gas-phase dissociative electron attachment e⁻ + PtMe2(cod) → PtMe(cod)⁻ (rearranged) + CH3, cod: 1,5-cyclooctadiene by r2SCAN-D4//ωB97X-D3(BJ) (remark: not checked against measurements) => thermodynamic energy threshold E_thr at 0 K 1.77 eV
the gas-phase dissociative ionization e⁻ + Sr(C5Me5) → Sr + C5Me5⁺ + 2 e⁻ by B2GP-PLYP-D3(BJ)//ωB97X-D3(BJ) (remark: not checked against measurements) => thermodynamic energy threshold E_thr at 0 K 9.43 eV
dissociative electron attachment to gas-phase GaH2(NH3) yielding H⁻ and GaH(NH3) by PBE0-D3(BJ)//ωB97X-D3(BJ) (remark: not checked against measurements) => thermodynamic energy threshold E_thr at 0 K 1.38 eV
gas-phase ion-pair formation e⁻ + WF5(OiPr) → WF4(OiPr)⁺ + F⁻ + e⁻ by r2SCAN-D4//ωB97X-D3(BJ) (remark: not checked against measurements) => thermodynamic energy threshold E_thr at 0 K 9.29 eV
gas-phase EI fragmentation pathway IrBr(CO) + e⁻ → Ir(CO) + Br⁺ + 2e⁻ by CCSD(T)//ωB97X-D3(BJ) (remark: not checked against measurements) => thermodynamic energy threshold E_thr at 0 K 14.43 eV
dissociative electron attachment to gas-phase RuOI2 yielding I⁻ and RuOI by PBE0-D3(BJ)//ωB97X-D3(BJ) (remark: not checked against measurements; a ground state's spin is unsure) => thermodynamic energy threshold E_thr at 0 K -0.55 eV
gas-phase EI fragmentation pathway MoH2Cl3 + e⁻ → MoHCl3 + H⁺ + 2e⁻ by CCSD(T)//ωB97X-D3(BJ) (remark: not checked against measurements) => thermodynamic energy threshold E_thr at 0 K 15.52 eV
the gas-phase dissociative electron attachment e⁻ + TaF5 → TaF4 + F⁻ by ωB97M-V//ωB97X-D3(BJ) (remark: not checked against measurements) => thermodynamic energy threshold E_thr at 0 K 2.63 eV
gas-phase dissociative electron attachment e⁻ + BMe(NH2) → B(NH2) + CH3⁻ by CCSD(T)//ωB97X-D3(BJ) (remark: not checked against measurements) => thermodynamic energy threshold E_thr at 0 K 2.76 eV
dissociative electron attachment to gas-phase CF2Br2 yielding F⁻ and CFBr2 by CCSD(T)//ωB97X-D3(BJ) (remark: not checked against measurements) => thermodynamic energy threshold E_thr at 0 K 1.48 eV
F⁻ formation from gaseous TiF2Cl2 by electron-induced ion-pair dissociation, leaving TiFCl2⁺ by PBE0-D3(BJ)//ωB97X-D3(BJ) (remark: not checked against measurements) => thermodynamic energy threshold E_thr at 0 K 11.28 eV
electron attachment to an isolated Sc(SH)3 molecule with dissociation into neutral Sc(SH)2 and the SH⁻ anion by ωB97M-V//ωB97X-D3(BJ) (remark: not checked against measurements) => thermodynamic energy threshold E_thr at 0 K 1.60 eV